Calculated properties

[DFT-r2SCAN] Zr8C3N4 (I4/mmm): volumetric mass density = 6.83 g/cc, energy above the convex hull of competing phases = 2 meV per atom, cohesive energy Ec = 7.35 eV per atom, electronic DOS g(EF) = 0.16 per eV per atom
[DFT-r2SCAN] zirconium tantalum selenide (ZrTaSe4) (P2/m): volumetric mass density = 6.55 g/cc, energy above the convex hull of competing phases = 42 meV per atom, cohesive energy Ec = 5.18 eV per atom, electronic DOS g(EF) = 0.36 per eV per atom